First-principles data

## Mo3Al (Pm-3n), Sn diffusion via vacancies, Mo-site substitutional–vacancy pair, vacancy also on the Mo site
DFT-r2SCAN results
remark: this method missed its lab check; an upper bound
activation energy for diffusion with a frozen-in vacancy concentration: 2.50 eV

## dissociation of adsorbed AlH2F into AlHF* and H* on Al-terminated Ni2Al3(10-11)
rev-vdW-DF2 results
remark: this method missed its lab check
transition-state energy relative to the adsorbed reactant: 0.40 eV
saddle-point energy with respect to the gaseous reactant: -1.88 eV

## amorphous In-Ga-Zn-O (In:Ga:Zn = 3:2:1), O atom (bonded to 3 In and 1 Ga at 1.91 to 2.20 Å), defect-free, melt-quenched sample 5
HSE06 on r2SCAN geometries results
remark: such values missed their lab check; a learned potential made the glass
C_Q(¹⁷O): -2.53 MHz

## protonolysis reaction MoCl5(g) + HBr(g) → MoBrCl4(g) + HCl(g)
r2SCAN-D4//ωB97X-D3(BJ) results
remark: the same calculation in ωB97M-V missed its lab check on activation energies
H(TS) − H(separated reactants) at 298 K on the doublet (S = 1/2) surface: 2.6 kJ mol⁻¹

## the gas-phase abstraction SiH(CH3)3 + CF3 → Si(CH3)3 + CHF3
ωB97X-D3(BJ) results
reaction entropy ΔSr (298 K, 1 bar): 0.8 J/(mol K)
vibrational zero-point term in ΔrH: 10.4 kJ mol⁻¹

## amorphous-phase GeO2, one Ar atom, at one cell's bottleneck, in a ring of 7 Ge and 7 O atoms, centred 2.11 Å from the nearest atom of the undisturbed glass, closest contact Ar to O 2.73 Å
PBE0-D3(BJ) on r2SCAN+rVV10 geometries results
remark: not checked against measurements; a learned potential made the glass
Ea for permeation (highest transition state on the easiest route through the glass vs. the free gas): 0.85 eV
activation energy for diffusion, from the most stable site to the top of the easiest path through the glass: 1.01 eV

## GaAl7N8 (Cm), Au-on-Al substitution (Au(Al)), ordered alloy, Wyckoff position 2a, coordinated by 4 N at an average distance of 1.90 Å
DFT-HSE06 results
remark: spin-orbit coupling matters here, and is left out; less sure for a partly filled d or f shell; the host's gap may be too narrow
transition level ε(0/+) measured from the VBM: 1.05 eV
transition level ε(0/+) measured down from the CBM: 4.18 eV
transition level ε(-/0) measured from the VBM: 1.89 eV
transition level ε(-/0) measured down from the CBM: 3.34 eV
transition level ε(2-/-) measured from the VBM: 2.72 eV
transition level ε(2-/-) measured down from the CBM: 2.51 eV

## missing O atom with N added, near the boundary of amorphous HfO2 on amorphous In3GaZn2O8, at a depth of 0.5 Å in amorphous In3GaZn2O8 from interface 1
TASK results
remark: one site in one model; the glass itself may hold the carrier; the passivant doesn't stay bonded at the defect; includes a wider rearrangement of the stack; the same calculation in HSE06 missed its lab check
(+5/0) charge transition level above the VBM of amorphous In3GaZn2O8: 0.70 eV